Calculated properties

Crystal	Symmetry	Case	Theory	Remark	Result
Ti₄N₃	R-3m, No. 166	oxygen on the nitrogen site (site 2 of 2), site fraction 1/12	SCAN+rVV10	doubtful: the average over energy may be far from the value at the Fermi level itself, and can even change the other way	near-Fermi-level density of states (DOS, window half-width ≈ 0.4 eV) 0.449 states/eV per atom
Fe₁₁Si₅	Pm-3m, No. 221	antimony on the silicon site (site 2 of 3), site fraction 1/10	r²SCAN	doubtful: the cell isn't fully relaxed	near-Fermi-level density of states (DOS, window half-width ≈ 0.4 eV) 0.760 states/eV per atom; spin polarization ratio near the Fermi energy -32.14 %; net spin magnetization integrated over the cell 41.24 μ_B; max. atomic spin moment ms 2.729 μ_B
TaIrSi	P2₁/m, No. 11	bismuth on the silicon site (next to 5 Ir and 4 Ta), site fraction 1/12	OFR2	-	near-Fermi-level density of states (DOS, window half-width ≈ 0.4 eV) 0.392 states/eV per atom
HfTi7Zn4N4	P-3m1	middle pair	HSE06	-	near-Fermi-level density of states (DOS, window half-width ≈ 0.4 eV) 0.341 states/eV per atom
Hf₃Ta₂NbC₆	P-1, No. 2	neutral hafnium vacancy (site 1 of 2), 24-atom supercell	PBEsol	-	near-Fermi-level density of states (DOS, window half-width ≈ 0.4 eV) 0.232 states/eV per atom
Pt₅PdCu₆	P2/m, No. 10	-	GAM	-	near-Fermi-level density of states (DOS, window half-width ≈ 0.4 eV) 0.909 states/eV per atom
W₅AlN₆	P3m1, No. 156	neutral tungsten on the aluminum site, 48-atom supercell	GAM	-	near-Fermi-level density of states (DOS, window half-width ≈ 0.4 eV) 0.527 states/eV per atom
Ti₅Al₂C₃	R-3m, No. 166	antimony on the titanium site (site 3 of 3), site fraction 1/20	LDA	-	near-Fermi-level density of states (DOS, window half-width ≈ 0.4 eV) 0.384 states/eV per atom
Pt7Cu2	P-31m	-	r²SCAN	-	near-Fermi-level density of states (DOS, window half-width ≈ 0.4 eV) 1.017 states/eV per atom
BaAg₄As₂	P4₂/mnm, No. 136	sulfur on the arsenic site, site fraction 1/8	r2SCAN+SOC	-	near-Fermi-level density of states (DOS, window half-width ≈ 0.4 eV) 0.199 states/eV per atom
Sc₃ZrSb₂	P-4m2, No. 115	neutral zirconium on the antimony site, 24-atom supercell	N12-SX	-	near-Fermi-level density of states (DOS, window half-width ≈ 0.4 eV) 0.597 states/eV per atom
hcp nickel	P6₃/mmc, No. 194	copper at a substitutional site, site fraction 1/36	r²SCAN	-	near-Fermi-level density of states (DOS, window half-width ≈ 0.4 eV) 1.386 states/eV per atom; spin polarization ratio near the Fermi energy -77.78 %; net spin magnetization integrated over the cell 23.37 μ_B; max. atomic spin moment ms 0.726 μ_B
LaAg₂Al₂	I4/mmm, No. 139	zinc on the silver site, site fraction 1/10	HSE06	-	near-Fermi-level density of states (DOS, window half-width ≈ 0.4 eV) 0.460 states/eV per atom
Cu₇In	Fm-3m, No. 225	neutral copper vacancy (next to 12 Cu), 32-atom supercell	vdW-DF2	-	near-Fermi-level density of states (DOS, window half-width ≈ 0.4 eV) 0.305 states/eV per atom
FeRh₄Si₂	R-3m, No. 166	-	LDA	-	near-Fermi-level density of states (DOS, window half-width ≈ 0.4 eV) 0.626 states/eV per atom; spin polarization ratio near the Fermi energy -41.33 %; max. atomic spin moment ms 3.052 μ_B
Mg3Ga	P-6m2	neutral Ga vacancy, 48-atom cell	MS0	-	near-Fermi-level density of states (DOS, window half-width ≈ 0.4 eV) 0.373 states/eV per atom
RuCoNi₆Si₈	Pm, No. 6	germanium on the silicon site (site 7 of 8), site fraction 1/16	r²SCAN	-	near-Fermi-level density of states (DOS, window half-width ≈ 0.4 eV) 0.277 states/eV per atom
Ta₅Nb₂MoC₈	C2/m, No. 12	bismuth on the tantalum site (site 1 of 4), site fraction 1/10	LDA	-	near-Fermi-level density of states (DOS, window half-width ≈ 0.4 eV) 0.358 states/eV per atom
Ta₆WMo₅	C2/m, No. 12	-	HSE12s	-	near-Fermi-level density of states (DOS, window half-width ≈ 0.4 eV) 0.671 states/eV per atom
Ir4Cu3O12	Im-3	neutral Cu-on-Ir antisite, 38-atom cell	HSE06	doubtful: the run may have ended in a false, metastable or unconverged electronic or spin state	near-Fermi-level density of states (DOS, window half-width ≈ 0.4 eV) 0.393 states/eV per atom
Pd₂Au₈Al	P-1, No. 2	neutral palladium vacancy, 33-atom supercell	r²SCAN	-	near-Fermi-level density of states (DOS, window half-width ≈ 0.4 eV) 0.338 states/eV per atom
Mg₄Pd₅Au₄	P-1, No. 2	zinc on the palladium site (next to 3 Au, 5 Mg and 4 Pd), site fraction 1/10	HISS	-	near-Fermi-level density of states (DOS, window half-width ≈ 0.4 eV) 0.254 states/eV per atom
Sr₃FeSn₂O₉	P-3m1, No. 164	-	r2SCAN+rVV10	-	near-Fermi-level density of states (DOS, window half-width ≈ 0.4 eV) 0.092 states/eV per atom; spin polarization ratio near the Fermi energy 99.13 %; max. atomic spin moment ms 3.415 μ_B
β-MoGe2	I4/mmm	Pb substituting for Ge, 1 in 18	r²SCAN	doubtful: the average over energy may be far from the value at the Fermi level itself, and can even change the other way	near-Fermi-level density of states (DOS, window half-width ≈ 0.4 eV) 0.214 states/eV per atom
Ca₃Pt₂In₃	P31m, No. 157	-	BLYP	-	near-Fermi-level density of states (DOS, window half-width ≈ 0.4 eV) 0.557 states/eV per atom
MgZr3N	Pm-3m	neutral Mg vacancy, 35-atom cell	PBEsol	-	near-Fermi-level density of states (DOS, window half-width ≈ 0.4 eV) 0.615 states/eV per atom
Hf₅Te₄	I4/m, No. 87	tungsten on the hafnium site (13-fold site), site fraction 1/15	optPBE-vdW	-	near-Fermi-level density of states (DOS, window half-width ≈ 0.4 eV) 0.532 states/eV per atom
K₂ScRuO₆	Fm-3m, No. 225	barium on the potassium site, site fraction 1/8	LDA	-	near-Fermi-level density of states (DOS, window half-width ≈ 0.4 eV) 0.411 states/eV per atom
In2GeSTe2	P3m1	neutral In vacancy (next to 3 S and 3 Te), 24-atom cell	HSE06	-	near-Fermi-level density of states (DOS, window half-width ≈ 0.4 eV) 0.192 states/eV per atom
TiNbO4	Pmma	-	LDA	-	near-Fermi-level density of states (DOS, window half-width ≈ 0.4 eV) 0.581 states/eV per atom; max. atomic spin moment ms 0.000 μ_B
Ta₆NbCo₆	R-3m, No. 166	-	HSEsol	-	near-Fermi-level density of states (DOS, window half-width ≈ 0.4 eV) 0.680 states/eV per atom
Hf₄IrPd	P4/mcc, No. 124	gold on the palladium site, site fraction 1/4	r²SCAN	-	near-Fermi-level density of states (DOS, window half-width ≈ 0.4 eV) 1.013 states/eV per atom